Calculated properties

Task: estimate the DFT-PBEsol result for wurtzite CdSe (space group P6$_{3}$mc, #186).
Answer: cell length a 4.308 Å, lattice constant c 7.030 Å, calculated density 5.624 g/cm^3, mean nearest-neighbour distance 2.636 Å, d$_{min}$(Se–first shell) 2.636 Å and largest Se–ligand distance in the first coordination shell 2.641 Å
As measured, it has a = 4.3 Å (hexagonal, point group 6mm, single crystal) and a density of 5.68 g/cm³ (hexagonal, class 6mm).